Computed values

Q: What does a collision-limit estimate on CCSD(T)//PBE0-D3(BJ) give for the gas-phase reaction AlMe2Cl(NH2Me) → AlMe2Cl + MeNH2 (remark: not checked against measurements)?
A: The upper limit of log10 k∞ (k∞ in s⁻¹) at 200 °C is 4.1, the upper limit of log10 k∞ (k∞ in s⁻¹) at 300 °C is 6.6 and the upper limit of log10 k∞ (k∞ in s⁻¹) at 400 °C is 8.3.

Task: estimate the r2SCAN on HSE06 geometries result for vanadium at the gallium position in InGaZnO4 [No. 10] (Ga and Zn ordered in rows, charge +1, spin 1/2, about Cs symmetry, nucleus: In with 6 O at 2.14 to 2.22 Å, 3.63 Å from the atom with the most spin, mean of 2 alike).
Answer: ∫(ρ↑ − ρ↓) dV over the atom's Voronoi cell 0.004 electrons

Task: estimate the HSE06-D3(BJ)//r2SCAN+rVV10 result for the reaction [C4H7O2]* + MoO2Cl2 → Cl* + [C4H7O2]MoO2Cl at a full inhibitor layer of butanoic acid (bound by nPrCOOH + NH2* → C4H7O2* + NH3; 4.3 per nm²) on a-Si3N4 with 4.3 NH2/nm² and 4.3 NH/nm² (1.16 nm² of surface per supercell) (remark: not checked against measurements; its edge-sharing tetrahedra may be unusually reactive; one patch of a glass that a learned potential made; other bonds change too; the slab has a lower form).
Answer: ΔE_rxn (separated reactants → separated products) 0.66 eV

Task: estimate the RPBE//r2SCAN+rVV10 result for the reaction Mg(N2H4)* + N2H4(g) → Mg(N2H4)2* at a top Mg atom (originally bonded to 5 Cl) on MgCl2(10-14) (1.56 nm² cell) (remark: not checked against measurements).
Answer: ligand-uptake reaction energy -0.75 eV

Task: estimate the transition-state theory on rev-vdW-DF2//r2SCAN+rVV10 result for the reaction O-H* + Hf(OtBu)4 → O-Hf(OtBu)3* + tBuOH (first ligand exchange) on hydroxylated monoclinic HfO2(-111) with 2.3×10¹⁴ cm⁻² terminal and 2.3×10¹⁴ cm⁻² bridging OH groups (slab model with a 1.31 nm² lateral cell) (remark: r2SCAN+rVV10 missed its lab check on barriers; a higher saddle may lie on the way; crowded by its periodic images; the products lie above the transition state).
Answer: log10 k (s⁻¹) for barrier crossing from the adsorbed state, 100 °C 1.5, log10 k (s⁻¹) for barrier crossing from the adsorbed state, 200 °C 4.0, log10 k (s⁻¹) for barrier crossing from the adsorbed state, 300 °C 5.5 and log10 k (s⁻¹) for barrier crossing from the adsorbed state, 400 °C 6.6

Q: What does r2SCAN+rVV10//rev-vdW-DF2 give for CH3C(C)CHC(CH3)CHO on Ru(10-11) (remark: the same calculation in rev-vdW-DF2 missed its lab check)?
A: The energy of formation from CH4(g), H2O(g) and H2(g) is 4.89 eV.

Q: What does r2SCAN+rVV10 give for a 5-atom Ru cluster on Ti(0001) (lowest form found, unreacted with the surface) (remark: this method missed its lab check; a larger cell may hold a lower, longer shape; the slab's magnetism may be an artefact)?
A: The Eb = [n E_adatom/slab − E_cluster/slab − (n − 1) E_slab]/n is 0.19 eV, the adatom detachment energy (one atom, final state an isolated adatom) is 0.23 eV, the E/atom above the bulk metal is 0.03 eV, the Eb/n relative to isolated gas-phase atoms (positive = bound) is 6.64 eV and the reaction energy for dissociation into adsorbed fragments of 3 and 2 atoms is 0.30 eV.

Q: What does HSE06 on r2SCAN geometries give for Zr-doped In2O3 (Ia-3, 6.25% of In sites substituted, 1.9×10²¹ cm⁻³) (periodically repeated neutral dopants, site with 6 O neighbors and point symmetry 2, r2SCAN lattice constants of the pristine host, no SOC) (remark: this method missed its lab check; another form is close in energy, and other methods may prefer it)?
A: The computed dopant-induced band-gap change ΔEg between host-derived band edges is 0.052 eV.

Task: estimate the r2SCAN result for oxygen interstitial at the 90° Shockley partial in Ge [No. 227] (Burgers vector 1/6⟨112⟩, line along ⟨110⟩, glide plane (111), core structure: glide set, with the double-period reconstruction, one defect per 16.1 Å of line) (remark: this method missed its lab check in Si).
Answer: Eb to the dislocation (Eb > 0 attractive), EF − E_VBM = 0.02 eV 0.95 eV and Eb to the dislocation (Eb > 0 attractive), EF − E_VBM = 0.24 eV 0.95 eV

Task: estimate the rev-vdW-DF2 result for the dissociation of adsorbed CH2NH2 into adsorbed CH2NH and H on the Al/Rh-terminated RhAl(110) surface.
Answer: r(N···H) of the scissile bond in the transition structure 1.56 Å, ν_imag of the transition state (magnitude, slab frozen) 778 1/cm, net atomic Bader charges summed over the adsorbate in the transition state -0.72 e and zero-point energy correction to the forward activation energy -0.24 eV

Task: estimate the scalar-relativistic ωB97M-V result for a two-atom system of uncharged B and In in free space (lowest electronic state found, classical scattering, repulsive part of the potential, vs. center-of-mass energy) (remark: not checked against measurements).
Answer: momentum-transfer cross section at 100 eV 2.56 Å², momentum-transfer cross section at 300 eV 1.44 Å², momentum-transfer cross section at 1000 eV 0.672 Å² and momentum-transfer cross section at 3000 eV 0.285 Å²

Q: What does r2SCAN + spin-orbit coupling + Boltzmann transport with a constant relaxation time give for SrAuSi3 [I4mm] (r2SCAN structure) (remark: the same calculation in r2SCAN missed its lab check on Hall coefficients for a constant mean free path; so anisotropic that a polycrystal's value can lie far from the mean)?
A: The initial slope dρ_H/dB of the ordinary Hall resistivity for B ∥ a at 295 K (negative if electron-like) is 5.50 ×10⁻¹⁰ m³/C, the ordinary Hall resistivity per unit field ρH/B at 295 K for weak B along c (negative for electron-like conduction) is 6.05 ×10⁻¹⁰ m³/C and the ordinary Hall coefficient R0 in the weak-field limit at 295 K, averaged over directions (negative for electron-like carriers) is 5.68 ×10⁻¹⁰ m³/C.

Q: What does r2SCAN + spin-orbit coupling give for C14 Laves phase KAg2 (r²SCAN geometry)?
A: The mean Fermi velocity vF is 8.88 ×10⁵ m/s.

Q: What does HSE06 on r2SCAN geometries give for an O atom (bonded to 2 In, 1 Ga and 1 Zn; to 1 In, 1 Ga and 2 Zn without the defect; 3.31 Å from the defect) at interstitial H (charge -1; as a hydroxyl; nearest metals Zn at 2.5 Å, In at 2.6 Å, In at 2.6 Å, Zn at 2.9 Å and Ga at 3.0 Å) in amorphous In-Ga-Zn oxide (In:Ga:Zn = 2:2:1) (remark: such values missed their lab check; a learned potential made the glass; metals trap two of the electrons, and in HSE06 such forms are almost never as stable as charge +1; includes a lasting rearrangement of the glass)?
A: The C_Q(¹⁷O) is -3.17 MHz.

Task: estimate the r2SCAN+rVV10 result for atomic O on the bare rutile SnO2(110) surface (at an adsorbate coverage of 0.78 per square nanometre) (remark: not checked against measurements; depends on the slab's thickness).
Answer: electronic adsorption energy ΔE_ads, exothermic negative -2.25 eV and adsorption energy per half O2 molecule consumed, free O2 as reference 0.59 eV

Q: What does r2SCAN + Boltzmann transport with a constant mean free path give for Rh2Al9 [P21/c] (r2SCAN structure, axes a < b < c) (remark: not checked against measurements)?
A: The transverse ordinary magnetoresistance Δρ/ρ0 (three-axis mean, B × mean free path = 100 T·nm) is 3.8 %, the transverse ordinary magnetoresistance Δρ/ρ0 (three-axis mean, B × mean free path = 1000 T·nm) is 72 %, the orbital magnetoresistance with field parallel to current (average of three axes, B times mean free path = 100 T nm) is 2.4 % and the orbital magnetoresistance with field parallel to current (average of three axes, B times mean free path = 1000 T nm) is 37 %.